Simulation summary

The H_i–As_N center in hexagonal GaN (charge 0, spin 1/2, about Cs symmetry, nucleus: Ga with 1 H at 1.82 Å and 3 N at 1.96 to 1.97 Å, with the most spin) was studied in PBEsol on HSE06 geometries (remark: this charge is never the stable one), where its quadrupole coupling eQVzz/h of ⁶⁹Ga equals 26.2 MHz and its net spin on the atom (in its Voronoi cell) equals 0.200 electrons.